First-principles data

amorphous SiO2 with 4.1 OH per nm², reaction O-[C3H9Si]* + Co(iPr-amd)2 → O-Co(iPr-amd)* + [C3H9Si]iPr-amd (Co(iPr-amd)2 = bis(N,N'-diisopropylacetamidinato)cobalt) at a full inhibitor layer of (dimethylamino)trimethylsilane (bound by SiMe3(NMe2) + H* → SiC3H9* + C2H7N; 2.8 per nm²), 1.45 nm² cell, gas at 10 Pa | transition-state theory on rev-vdW-DF2//r2SCAN+rVV10 (remark: not checked against measurements; a higher saddle may lie on the way; from a constrained structure, not a true saddle; its electronic state is in doubt; one patch of a glass that a learned potential made; the slab has a lower form; with estimated vibrations) | base-10 logarithm of the per-site net rate in s⁻¹ at 150 °C, assuming no competing reactions: -37.7 | base-10 logarithm of the per-site net rate in s⁻¹ at 250 °C, assuming no competing reactions: -32.0 | base-10 logarithm of the per-site net rate in s⁻¹ at 350 °C, assuming no competing reactions: -28.1
a-HfO₂ (6.7 OH/nm²), reaction HfCl4 → HfCl3* + Cl* at a full inhibitor layer of 1,2-ethanedithiol (bound by ethanedithiol + OH* → C2H5S2* + H2O; 3.3 per nm²), 1.19 nm² cell, gas at 10 Pa | transition-state theory on r2SCAN+rVV10 (remark: not checked against measurements; one patch of a glass that a learned potential made; the product can fall back, so it assumes a further step that takes 1 s; with estimated vibrations) | base-10 logarithm of the per-site net rate in s⁻¹ at 150 °C, assuming no competing reactions: -7.9 | base-10 logarithm of the per-site net rate in s⁻¹ at 250 °C, assuming no competing reactions: -8.9 | base-10 logarithm of the per-site net rate in s⁻¹ at 350 °C, assuming no competing reactions: -9.6
pristine TiN(100), reaction PC4H10O3* → C4H8 + PH2O3* at a full inhibitor layer of butylphosphonic acid (bound by BuPO3H2 → PC4H10O3* + ½ H2; 5.6 per nm²), 1.78 nm² cell | transition-state theory on rev-vdW-DF2//r2SCAN+rVV10 (remark: r2SCAN+rVV10 missed its lab check on layers' densities and losses; faster ways of decomposing weren't searched; other bonds change too; the products may lie far above their lowest places; the saddle may be that of another motion; with estimated vibrations) | base-10 logarithm of the per-site net rate in s⁻¹ at 150 °C, assuming no competing reactions: -36.1 | base-10 logarithm of the per-site net rate in s⁻¹ at 250 °C, assuming no competing reactions: -26.7 | base-10 logarithm of the per-site net rate in s⁻¹ at 350 °C, assuming no competing reactions: -20.2 | base-10 logarithm of the per-site net rate in s⁻¹ at 450 °C, assuming no competing reactions: -15.6